At the DFT-r2SCAN level, HfNb2S3 in P-62m shows a volume of 16.1 Å³ per atom.